Crystal  System  Functional  Remark  Result
monoclinic HfO2(010) between TiN(001) electrodes with 7.5 more O per nm²  Hf atom (bonded to 7 O at 2.01 to 2.81 Å; 3.1 Å into the monoclinic HfO2(010) from the electrode's outer plane) in a stack  PBEsol ΔSCF on r2SCAN geometries  atoms' shifts narrowly missed their lab check; one small model of the interface; the oxide's binding energies are probably too high  difference of the Hf 4f binding energy from that of gaseous HfF4 (the solid's counted from the Fermi level, and the gas's from the vacuum level) -8.83 eV
monoclinic HfO2(010) between Pt(111) electrodes  Hf atom (bonded to 7 O at 2.05 to 2.22 Å; 5.3 Å into the monoclinic HfO2(010) from the electrode's outer plane) in a stack  LAK ΔSCF on r2SCAN geometries  atoms' shifts narrowly missed their lab check; one small model of the interface; the oxide's binding energies are probably too high  difference of the Hf 4f binding energy from that of gaseous HfF4 (the solid's counted from the Fermi level, and the gas's from the vacuum level) -8.89 eV
HfO2 on Ge(001)  mean line of the regular Hf atoms inside the amorphous HfO2 in a stack  r2SCAN ΔSCF on HSE06 geometries  one small model of the interface  difference of the Hf 4f binding energy from that of gaseous HfF4 (the solid's counted from the valence band maximum of Ge, and the gas's from the vacuum level) -9.40 eV
metal-insulator-metal stack (monoclinic HfO₂(010), Mo(110) electrodes, O excess of 5.6 atoms/nm²)  Hf atom (bonded to 7 O at 2.08 to 2.27 Å; 3.1 Å into the monoclinic HfO2(010) from the electrode's outer plane) in a stack  PBEsol ΔSCF on r2SCAN geometries  atoms' shifts narrowly missed their lab check; one small model of the interface; a final state screened by an electron from the metal, up to 1 eV under the poorly screened one; the oxide's binding energies are probably too high  difference of the Hf 4f binding energy from that of gaseous HfF4 (the solid's counted from the Fermi level, and the gas's from the vacuum level) -8.34 eV
monoclinic HfO2(010) between W(110) electrodes  Hf atom (bonded to 5 O at 2.01 to 2.20 Å; 2.7 Å into the monoclinic HfO2(010) from the electrode's outer plane) in a stack  PBEsol ΔSCF on r2SCAN geometries  atoms' shifts narrowly missed their lab check; one small model of the interface; a final state screened by an electron from the metal, up to 1 eV under the poorly screened one; the oxide's binding energies are probably too high  difference of the Hf 4f binding energy from that of gaseous HfF4 (the solid's counted from the Fermi level, and the gas's from the vacuum level) -8.99 eV
amorphous HfO₂/amorphous SiO₂ stack sandwiched between TiN(001) electrodes with 1.7 additional oxygen atoms/nm²  Hf atom (bonded to 5 O at 2.00 to 2.28 Å and 1 N at 2.12 Å; bonded to the added N; 2.9 Å into the amorphous HfO2 from the electrode's outer plane) at interstitial N (2.1 Å into the amorphous HfO2 from the electrode's outer plane) in a stack  LAK ΔSCF on r2SCAN geometries  atoms' shifts narrowly missed their lab check; one small model of the interface; includes a wider rearrangement of the stack; the oxide's binding energies are probably too high  difference of the Hf 4f binding energy from that of gaseous HfF4 (the solid's counted from the Fermi level, and the gas's from the vacuum level) -8.43 eV
amorphous HfO₂ on single-layer WSe₂  mean line of the regular Hf atoms inside the amorphous HfO2 in a stack  HSE06 ΔSCF on HSE06+D3(BJ) geometries  one small model of the interface  difference of the Hf 4f binding energy from that of gaseous HfF4 (the solid's counted from the valence band maximum of monolayer WSe2, and the gas's from the vacuum level) -9.31 eV
TiN(111)–Hf₀.₅Zr₀.₅O₂–TiN(111) sandwich structure with Hf₀.₅Zr₀.₅O₂ in the orthorhombic phase  Hf atom (bonded to 6 O at 2.04 to 2.42 Å; 2.7 Å into the orthorhombic Hf0.5Zr0.5O2 from the electrode's outer plane that the polarization points away from) in a stack  r2SCAN ΔSCF  atoms' shifts narrowly missed their lab check; one small model of the interface; the stack's own moments are left out; a final state screened by an electron from the metal, up to 1 eV under the poorly screened one; the oxide's binding energies are probably too high  difference of the Hf 4f binding energy from that of gaseous HfF4 (the solid's counted from the Fermi level, and the gas's from the vacuum level) -8.71 eV